First-principles data

Q: What does LAK on r2SCAN geometries give for diamond (Fd-3m) with As on 1.56% of the C sites (2.8×10²¹ cm⁻³) (periodic array of neutral dopants, at the undoped r2SCAN lattice, no spin-orbit coupling) (remark: not checked against measurements)?
A: The EF − EC (rigid-band approximation, undoped host at the same electron concentration) is 0.411 eV and the N(EF) of the undoped host with rigid bands filled to the same electron concentration is 1.1e+22 per eV per cm³.